DFT results

Compound; Space group; Case; Theory; Remark; Volume [Å³ per atom]
WS3; P4/ncc; -; r2SCAN+D3(BJ); -; 24.0
Tl2SeBr6; I4/m; -; r2SCAN; -; 31.8
tetragonal ZnGdPtGe₂; I4̄m2; -; r2SCAN; -; 18.2
Sc6TaO12; R-3; -; PBEsol; -; 11.3
orthorhombic GaAl₂BP₄; Pmm2; external pressure of 1.5 GPa; PBEsol; -; 17.6
rhombohedral Sc₂InAlN₄; R3̄m; (0001) in-plane biaxial strain of -0.75%; PBEsol; -; 10.7
trigonal KLiZnO₂; P3m1; -; PBEsol; -; 12.5
orthorhombic AgInSTe; I2₁2₁2₁; -; PBEsol+D3(BJ); -; 27.4
tetragonal CdMgSSe; P4̄m2; -; AM05; -; 25.6
Zr3Ti3Te4; Amm2; +2% uniaxial strain along [100]; HSE06+D3(BJ); -; 21.8
tetragonal LiBaInSb₂; I4̄m2; -; MACE-MPA-0 (machine-learned potential); -; 31.0
hexagonal AlB₂N₃; P6₃mc; (0001) in-plane biaxial strain of -0.5%; PBEsol; -; 7.3
tetragonal Ca₂Mn₃As₂O₂; I4̄m2; -; PBEsol; -; 14.6
Mg2CdO3; P-3m1; +1.6% biaxial strain in the (10-10) plane; PBEsol; -; 10.8
tetragonal BeMg₄S₅; I4̄m2; -; r2SCAN; -; 20.9
tetragonal Ni₄Se₃O; I4̄2m; -; HSE06; -; 16.0
Co4AlIn2Ge; Pmmm; -; PBEsol; -; 13.2
monoclinic Ca₂Mg₂Si₃Ge₃; Pm; -; PET-OMAD-S (machine-learned potential); -; 22.8
triclinic BiSb₃Nb₄O₁₆; P1; -; HSE06; doubtful: the cell isn't fully relaxed; 14.1
rhombohedral CaGe₂Br₆; R3̄m; -; r2SCAN+rVV10; -; 30.1
orthorhombic CrNb₂CN₂; Immm; (010) in-plane biaxial strain of +1.5%; HSE06; -; 10.5
monoclinic Al₂In₂PAs₃; C2/m; -; HSE06; -; 19.9
tetragonal YV₂Ga₂; I4/mmm; external pressure of 5 GPa; r2SCAN; -; 16.8
AgNi2Sn; P4/mmm; -; r2SCAN; -; 14.4
InGaP2; P3m1; at 0.5 GPa; GFN1-xTB (tight binding); -; 23.9
hexagonal Au₅Cd; P6̄2m; -; r2SCAN+SOC; -; 17.7
K2MgCl2I2; I4/mmm; -; LDA; -; 29.0
orthorhombic Ti₂MoSn; Cmcm; -; r2SCAN; -; 17.1
cubic TiRuCu₄; F4̄3m; -; PET-MAD-S 1.6 (machine-learned potential); -; 12.4
rhombohedral In₅B₂AsSb₆; R3m; -; r2SCAN; -; 29.3
KRhSe2; R-3m; -; r2SCAN; -; 22.9
orthorhombic TaWV₂P₄; Fmm2; -; r2SCAN; -; 14.2